Computed values

The initial uptake of MoO2Cl2 after the inhibitor (dimethylamino)trimethylsilane (100 Pa; a layer with a one-molecule gap in each cell wherever it stays, which leaves bare HfO2 with none) on bare Mo(110) versus bare amorphous HfO2 (precursor at 10 Pa) was studied in transition-state theory on rev-vdW-DF2//r²SCAN+rVV10 (no better than guessing on published processes) (remark: this method missed its lab check on sticking probabilities; first steps on ideal surfaces, not a film's selectivity; one patch of a glass that a learned potential made; the limits are for a further step that takes 1 s or no time; this approach missed its lab check on selectivity; uptake on Mo(110) may be too high; uptake on bare HfO2 may be too high), where its lower limit of log10 of the uptake rate on Mo(110) over that on bare HfO2 (550 °C) equals 0.0 and its upper limit of log10 of the uptake rate on Mo(110) over that on bare HfO2 (550 °C) equals 3.3.